First-principles data

We ran HSEsol on pyrite-type GeN2 (Pa-3) ((001) biaxial strain, ε_∥ = +1%, ε_⊥ = 0) and found that its calculated minimum direct energy gap is 4.063 eV.